Within r²SCAN+rVV10, the reaction Sr-O + NH3 → Sr-NH2 + H-O of one molecule with one Sr-O bond in glassy SrTiO$_{3}$ (at one 2.54 Å bond picked for a low transition state, with the attacked Sr bonded to 6 O, and the leaving O to 1 Ti and 3 Sr at angles of 98°, 109° and 133° to the bond, with the molecule beside it, before it reacts) (remark: a learned potential made the glass; other bonds change too) is found to have a d(Sr–O) between the attacked and leaving atoms of 2.58 Å, a Sr(attacked)–N(molecule) distance of 3.03 Å, a N–H distance (N from the molecule, H the transferred atom) of 1.03 Å and a r(leaving O···transferred H) of 2.09 Å.